lithium tantalum niobium oxide Li2TaNbO6 (R3, #146), neutral O interstitial, 40-atom cell, from the pure elements; LDA (remark: doubtful: it includes the strain energy of another functional's geometry); defect formation enthalpy ΔH_f: 0.77 eV